{"formula": "In₃Se₄", "sg": "R3̄m, no. 166", "xc": "r²SCAN+rVV10", "bandwidth of hyperbolic dispersion [eV]": 0.81, "CIE 1976 a,b chroma": 8, "lightness L*": 60, "redness (a*)": -3, "CIELAB yellow-blue coordinate b*": -8, "minimum plasma energy over polarizations [eV]": 1.20}
{"formula": "PuRh₂Si₂", "sg": "I4/mmm, no. 139", "xc": "r2SCAN", "bandwidth of hyperbolic dispersion [eV]": 0.00, "CIE 1976 a,b chroma": 8, "lightness L*": 77, "redness (a*)": 1, "CIELAB yellow-blue coordinate b*": 8, "minimum plasma energy over polarizations [eV]": 1.80}